DFT results

Formula; Space group; Method; Shear modulus of elasticity [GPa]; Young's modulus [GPa]
orthorhombic ScAl₂N₃; Cmc2₁, #36; DFT (r2SCAN); 88; 227